Computed values

ordered GeS0.5Se1.5 (P-1, no. 2) / MS1 (remark: doubtful: it includes the strain energy of another functional's geometry) / formation energy from the elements -0.11 eV/atom
Mg2NiCu (Fm-3m, no. 225) / vdW-DF2 / formation energy from the elements -0.23 eV/atom
LaLiSTe (R-3m, no. 166) / PET-OMat-S (machine-learned potential) / formation energy from the elements -1.68 eV/atom
CuZnCl3 (Cmc21, no. 36) / HSE06+D3(BJ) / formation energy from the elements -1.01 eV/atom
ordered HgS0.5Se0.5 (P3m1, no. 156) / DFT (r2SCAN) / formation energy from the elements -0.23 eV/atom
Al2Ga2PAs3 (Pmm2, no. 25) / hybrid DFT (HSE06) / formation energy from the elements -0.56 eV/atom
Nb3N2 (R-3c, no. 167) / vdW-DF3-opt2 / formation energy from the elements -1.18 eV/atom
Mg5ZnSe (P4/mmm, no. 123) / DFT (PBEsol) / formation energy from the elements -0.16 eV/atom
ZrPtIn (P63/mmc, no. 194) / MS0 / formation energy from the elements -0.87 eV/atom
Na2InGaS4 (I-42m, no. 121) / DFT (PBEsol) / formation energy from the elements -0.88 eV/atom
AgAlSe2O8 (C2/m, no. 12) / r²SCAN+D3(BJ) (remark: doubtful: it includes the strain energy of another functional's geometry) / formation energy from the elements -1.18 eV/atom
TiW2CN2 (P3m1, no. 156) / DFT (PBEsol) / formation energy from the elements -0.71 eV/atom
Zr3TiS8 (R-3m) / WC (remark: doubtful: it includes the strain energy of another functional's geometry) / formation energy from the elements -1.62 eV/atom
Mg3Pb3Se5Te (P3m1, no. 156) / DFT (r2SCAN) / formation energy from the elements -0.91 eV/atom
CdIn4P4Se (R3m, no. 160) / mBEEF (remark: doubtful: it includes the strain energy of another functional's geometry) / formation energy from the elements -0.37 eV/atom
Ag2ZnGa (Cmmm, no. 65) / BEEF-vdW / formation energy from the elements 0.02 eV/atom
Ba2SrCaTe4 (I4/mmm, no. 139) / r²SCAN+D3(BJ) / formation energy from the elements -2.01 eV/atom
Ga2Al4P3N3 (P3m1, no. 156) / DFT (PBEsol) / formation energy from the elements -0.59 eV/atom
YRuZn2 (I4/mmm) / hybrid DFT (HSE06) (remark: doubtful: it includes the strain energy of another functional's geometry) / formation energy from the elements -0.33 eV/atom
FeCo3B2 (Fmm2, no. 42) / DFT (r2SCAN) / formation energy from the elements -0.23 eV/atom
Co3Si2 (R-3m) / optPBE-vdW / formation energy from the elements -0.32 eV/atom
Y3Si2N3O4 (I-4m2) / hybrid DFT (HSE06) / formation energy from the elements -2.36 eV/atom
Li2SnGeSeS3 (Cm, no. 8) / SevenNet-l3i5 (machine-learned potential) / formation energy from the elements -0.75 eV/atom
ordered W0.5Mo1.5Ta (Cmm2, no. 35) / DFT (PBEsol) / formation energy from the elements -0.04 eV/atom